First-principles data

Within r2SCAN meta-GGA, Ca4SiP (P4/mmm) is found to have an interband ε2 (0.5 eV) of 0.76, an interband ε2 (0.75 eV) of 0.20, an interband ε2 (1 eV) of 0.10, an interband ε2 (1.25 eV) of 0.18, an interband ε2 (1.5 eV) of 1.4 and an interband ε2 (2 eV) of 4.5.
Nb2ZrGe (Cmcm, No. 63) was studied in r2SCAN meta-GGA, where its interband ε2 (3 eV) equals 18 and its interband ε2 (5 eV) equals 11.
Within r2SCAN meta-GGA, CuPtZrMg (F-43m, No. 216) is found to have an interband ε2 (0.5 eV) of 59, an interband ε2 (0.75 eV) of 33, an interband ε2 (1 eV) of 28, an interband ε2 (1.25 eV) of 20, an interband ε2 (1.5 eV) of 14 and an interband ε2 (2 eV) of 14.
CeNi2Al3 (P6/mmm) was studied in r2SCAN meta-GGA, where its interband ε2 (3 eV) equals 16 and its interband ε2 (5 eV) equals 10.